DFT results

CoFe2Ir6Zr3 [C2/m, #12] | BEEF-vdW | magnetic moment: 0.35 μB per atom
HgPb4STe4 [R-3m, #166] | PET-OMat-S (machine-learned potential) (remark: doubtful: the cell is unstable against strain in DFT) | elastic constant C11: 32.06 GPa | elastic constant C12: 55.80 GPa | elastic constant C13: 30.40 GPa | elastic constant C33: 58.64 GPa | elastic constant C44: -42.67 GPa
Fe2HfMn2Si4Zr [C222, #21], sheared by +1.8% between the [010] and [001] axes | r2SCAN+rVV10 | D(E) averaged from about 0.2 eV below to about 0.2 eV above E_F: 0.406 states/eV per atom | spin polarization near the Fermi level: 25.63 % | largest single-site spin moment (m_max): 2.729 μ_B
Fr2RbH3 [I4/mmm], -2% biaxial strain in the (100) plane | HSE | calculated E_g: 3.03 eV